DFT results

| Formula | System | Functional | Remark | Result |
|---|---|---|---|---|
| o-Hf0.5Zr0.5O2(100) on a-SiO2 | O vacancy with added N (charge +1; 0.6 Å into the orthorhombic Hf0.5Zr0.5O2 from the interface; nearest its centre are N at 0.0 Å, O at 1.5 Å and Zr at 2.0 Å) in a stack | PBEsol on HSE06 geometries | atoms' shifts narrowly missed their lab check; one small model of the interface; the alloy is an ordered stand-in; includes a wider rearrangement of the stack | initial-state O 1s binding-energy shift caused by the defect (one atom 1.5 Å from the defect's centre) 1.76 eV; initial-state Zr 3d binding-energy shift caused by the defect (one atom 2.0 Å from the defect's centre) 0.18 eV; initial-state Hf 4f binding-energy shift caused by the defect (one atom 2.1 Å from the defect's centre) 0.11 eV; initial-state Si 2p binding-energy shift caused by the defect (one atom 2.5 Å from the defect's centre) 0.50 eV; initial-state O 1s binding-energy shift caused by the defect (one atom 2.6 Å from the defect's centre) 0.26 eV; initial-state O 1s binding-energy shift caused by the defect (one atom 2.7 Å from the defect's centre) 0.30 eV |
| amorphous HfO2 on amorphous SiO2 | interstitial H (charge +1; 0.9 Å into the amorphous SiO2 from the interface; nearest its centre are H at 0.0 Å, O at 1.0 Å and O at 1.7 Å) in a stack | PBEsol on HSE06 geometries | atoms' shifts narrowly missed their lab check; one small model of the interface | initial-state O 1s binding-energy shift caused by the defect (one atom 3.5 Å from the defect's centre, the lower in value of 2 sorts there) 0.40 eV; initial-state O 1s binding-energy shift caused by the defect (one atom 3.5 Å from the defect's centre, the higher in value of 2 sorts there) 0.51 eV; initial-state O 1s binding-energy shift caused by the defect (one atom 3.6 Å from the defect's centre) 0.29 eV |
| monoclinic HfO2(010) between Pt(111) electrodes | H on O's site (1.7 Å into the monoclinic HfO2(010) from the electrode's outer plane; nearest its centre are H at 0.0 Å, Pt at 1.6 Å and Hf at 2.3 Å) in a stack | PBEsol on r2SCAN geometries | atoms' shifts narrowly missed their lab check; one small model of the interface | initial-state O 1s binding-energy shift caused by the defect (one atom 3.5 Å from the defect's centre) 0.14 eV; initial-state Hf 4f binding-energy shift caused by the defect (one atom 3.6 Å from the defect's centre) 0.02 eV; initial-state Pt 4f binding-energy shift caused by the defect (one atom 3.6 Å from the defect's centre) 0.02 eV |
| monoclinic HfO2(010) between TiN(001) electrodes with 7.5 more O per nm² | interstitial H (2.1 Å into the monoclinic HfO2(010) from the electrode's outer plane; nearest its centre are H at 0.0 Å, O at 1.0 Å and O at 1.7 Å) in a stack | PBEsol on r2SCAN geometries | atoms' shifts narrowly missed their lab check; one small model of the interface | initial-state O 1s binding-energy shift caused by the defect (one atom 1.0 Å from the defect's centre) 0.67 eV; initial-state O 1s binding-energy shift caused by the defect (one atom 1.7 Å from the defect's centre) 0.08 eV; initial-state O 1s binding-energy shift caused by the defect (one atom 2.2 Å from the defect's centre) 0.08 eV; initial-state O 1s binding-energy shift caused by the defect (one atom 2.4 Å from the defect's centre) 0.06 eV; initial-state Ti 2p binding-energy shift caused by the defect (one atom 2.5 Å from the defect's centre) 0.07 eV; initial-state N 1s binding-energy shift caused by the defect (one atom 2.5 Å from the defect's centre) 0.16 eV |
| bilayer of a-HfO2 on top of a-InGa3Zn2O8 | O vacancy with added N (charge +4; spin moment 1 μB; 0.3 Å into the amorphous HfO2 from the interface; nearest its centre are N at 0.0 Å, O at 1.3 Å and O at 1.4 Å) in a stack | PBEsol on HSE06 geometries | atoms' shifts narrowly missed their lab check; one small model of the interface; includes a wider rearrangement of the stack; atoms move off their sites | initial-state O 1s binding-energy shift caused by the defect (one atom 1.3 Å from the defect's centre) 2.40 eV; initial-state O 1s binding-energy shift caused by the defect (one atom 1.4 Å from the defect's centre) 2.11 eV; initial-state Hf 4f binding-energy shift caused by the defect (one atom 2.2 Å from the defect's centre) 0.19 eV; initial-state Zn 2p binding-energy shift caused by the defect (one atom 2.7 Å from the defect's centre) 0.44 eV; initial-state O 1s binding-energy shift caused by the defect (one atom 2.8 Å from the defect's centre) 0.36 eV; initial-state O 1s binding-energy shift caused by the defect (one atom 2.9 Å from the defect's centre, the lower in value of 2 sorts there) -0.14 eV |
| Al2O3 on In0.5Ga0.5As(110) | As dangling bond (backed by two Ga and one In) with added F (charge -2; 0.7 Å into the amorphous Al2O3 from the interface; nearest its centre are As at 1.5 Å, F at 1.5 Å and Al at 1.5 Å) in a stack | PBEsol on HSE06 geometries | atoms' shifts narrowly missed their lab check; one small model of the interface; the alloy is an ordered stand-in; the passivant doesn't stay bonded at the defect; the defect has rebonded away from its first site | initial-state O 1s binding-energy shift caused by the defect (one atom 2.9 Å from the defect's centre) -0.50 eV; initial-state Al 2p binding-energy shift caused by the defect (one atom 3.1 Å from the defect's centre) -0.43 eV; initial-state O 1s binding-energy shift caused by the defect (one atom 3.1 Å from the defect's centre) -1.02 eV; initial-state Ga 2p binding-energy shift caused by the defect (one atom 3.1 Å from the defect's centre) -0.42 eV; initial-state O 1s binding-energy shift caused by the defect (one atom 3.7 Å from the defect's centre) -0.56 eV; initial-state Al 2p binding-energy shift caused by the defect (one atom 3.8 Å from the defect's centre, the lower in value of 2 sorts there) -0.86 eV |
| a-HfO2 on monolayer WSe2 | O vacancy with added H (charge +3; 0.9 Å into the amorphous HfO2 from the interface; nearest its centre are H at 0.0 Å, O at 1.0 Å and Se at 2.6 Å) in a stack | PBEsol on HSE06+D3(BJ) geometries | atoms' shifts narrowly missed their lab check; one small model of the interface; includes a wider rearrangement of the stack; an unsure alignment; atoms move off their sites; the passivant doesn't stay bonded at the defect | initial-state O 1s binding-energy shift caused by the defect (one atom 1.0 Å from the defect's centre) 1.90 eV; initial-state Se 3d binding-energy shift caused by the defect (one atom 2.6 Å from the defect's centre) 0.42 eV; initial-state Hf 4f binding-energy shift caused by the defect (one atom 2.8 Å from the defect's centre, the lower in value of 2 sorts there) 0.66 eV; initial-state Hf 4f binding-energy shift caused by the defect (one atom 2.8 Å from the defect's centre, the higher in value of 2 sorts there) 0.86 eV; initial-state O 1s binding-energy shift caused by the defect (one atom 2.8 Å from the defect's centre) 0.41 eV; initial-state O 1s binding-energy shift caused by the defect (one atom 3.5 Å from the defect's centre, the lower in value of 2 sorts there) 0.12 eV |
| SiO2/Si(111) interface | interstitial H (charge 0; spin moment 1 μB; 2.0 Å into the amorphous SiO2 from the interface; nearest its centre are H at 0.0 Å, H at 0.7 Å and O at 2.6 Å) in a stack | PBEsol on HSE06 geometries | atoms' shifts narrowly missed their lab check; one small model of the interface; a bond of the stack has broken | initial-state O 1s binding-energy shift caused by the defect (one atom 2.6 Å from the defect's centre) 0.00 eV; initial-state O 1s binding-energy shift caused by the defect (one atom 2.8 Å from the defect's centre) 0.01 eV; initial-state O 1s binding-energy shift caused by the defect (one atom 3.1 Å from the defect's centre) -0.01 eV; initial-state O 1s binding-energy shift caused by the defect (mean over 2 atoms 3.2 Å from the defect's centre) 0.01 eV; initial-state Si 2p binding-energy shift caused by the defect (one atom 3.2 Å from the defect's centre, the lower in value of 2 sorts there) 0.01 eV; initial-state Si 2p binding-energy shift caused by the defect (one atom 3.2 Å from the defect's centre, the higher in value of 2 sorts there) 0.13 eV |